Calculations on the AlNiCo2 (1 0 0) surface (I-4m2) (d_slab = 7.3 Å) with hybrid DFT (HSE06) yield a total magnetic moment per atom of 1.0 μ_B/atom.

With DFT (LDA), we obtain for the (100) surface of ZrCo2P2 (I4/mmm) (7.3 Å film) a total magnetic moment per atom of 0.0 μ_B/atom.

Calculations on Mn2YB2 (I4/mmm) with r2SCAN-L yield a total magnetic moment per atom of 0.4 μ_B/atom.

With DFT-PBEsol, we obtain for MnMg2Se3 (Imm2) (remark: not the ground state) a total magnetic moment per atom of 0.8 μ_B/atom.

Calculations on the (10-11) surface of Fe2Co3 (R-3m) (4.2 Å film) with DFT-PBEsol (remark: not the ground state) yield a total magnetic moment per atom of 2.1 μ_B/atom.

Calculations on the ZnNi4 (10-11) surface (R-3m) (d_slab = 8.6 Å) with HISS (remark: doubtful: the cells may be in different spin or electronic states, so their differences needn't come from the stated change) yield a total magnetic moment per atom of 0.7 μ_B/atom.

Calculations on the ZnCo4 (1 0 0) surface (I4/m) (d_slab = 8.3 Å) with DFT (r2SCAN) yield a total magnetic moment per atom of 1.5 μ_B/atom.

With DFT-PBEsol, we obtain for the (11-20) surface of Rh3Co4 (R3m) (3.9 Å film) a total magnetic moment per atom of 1.1 μ_B/atom.